DFT results

When tetragonal SrCu₄Zn₈ in I4/mmm, tetragonal is calculated with DFT (r2SCAN), the heat of formation is -0.14 eV per atom.
We ran DFT (r2SCAN) on a (107) slab of tetragonal Zr₂Nb₂Rh in I4/mmm, tetragonal and found that its work function φ is 4.06 eV.
When a neutral missing oxygen atom in ilmenite nickel titanium trioxide (O-rich conditions) is calculated with DFT (r2SCAN), the defect formation energy is 5.32 eV.
We ran DFT (r2SCAN) on MgMo2O4 in I-4m2 and found that its bulk modulus K is 160 GPa.
We ran r2SCAN+rVV10 on Th2OsI in R-3m and found that its G-modulus is 16 GPa and its Young modulus is 45 GPa.
When an aluminum atom occupying a nickel lattice site in CdI2-type nickel(IV) oxide is calculated with the study of a defect (r2SCAN+rVV10, against HSE06's band edges, with one trapped carrier's self-interaction removed), the defect formation energy for a midgap Fermi level, minimized over the allowed atomic chemical potentials is 1.30 eV.
We ran DFT (r2SCAN) on a (010) slab of beta-tungsten monoboride and found that its γ_surf is 2.61 J/m².
We ran DFT (r2SCAN) on sulfur in an interstitial position in orthorhombic Ti₃MoC₃ in Cmcm, orthorhombic and found that its M_tot(host cell + one S atom) − M_tot(host cell) is 0.00 μB.